{"compound": "HgCdZn2Te4", "space_group": "P-4m2, no. 115", "method": "DFT (PBEsol)", "hole effective mass mh* harmonically averaged over directions [m_0]": 0.097, "Voigt–Reuss–Hill shear modulus [GPa]": 18.13, "VRH-averaged elastic modulus E [GPa]": 48.03, "elastic modulus C11 [GPa]": 74.24, "elastic modulus C12 [GPa]": 24.60}
{"compound": "CaSc2ZrO6", "space_group": "R-3, no. 148", "method": "DFT (PBEsol)", "hole effective mass mh* harmonically averaged over directions [m_0]": 2.902, "Voigt–Reuss–Hill shear modulus [GPa]": 73.22, "VRH-averaged elastic modulus E [GPa]": 187.0, "elastic modulus C11 [GPa]": 262.2, "elastic modulus C12 [GPa]": 104.3}
{"compound": "ZrSi3C4", "space_group": "R3m, no. 160", "method": "DFT (PBEsol)", "hole effective mass mh* harmonically averaged over directions [m_0]": 0.701}
{"compound": "KLi2Sb", "space_group": "Pmmn, no. 59", "method": "r2SCAN meta-GGA", "hole effective mass mh* harmonically averaged over directions [m_0]": 0.398}
{"compound": "CsRbCaI4", "space_group": "I4mm, no. 107", "method": "DFT-LDA", "hole effective mass mh* harmonically averaged over directions [m_0]": 1.399}
{"compound": "TlPbGaCl6", "space_group": "P3, no. 143", "method": "DFT (PBEsol)", "remark": "doubtful", "hole effective mass mh* harmonically averaged over directions [m_0]": 1.985}
{"compound": "Cs2KRbSe2", "space_group": "P-4m2, no. 115", "method": "HSE03+SOC", "remark": "doubtful", "hole effective mass mh* harmonically averaged over directions [m_0]": 2.752}
{"compound": "In2S2Se", "space_group": "R-3m, no. 166", "method": "r²SCAN+D3(BJ)", "hole effective mass mh* harmonically averaged over directions [m_0]": 0.725}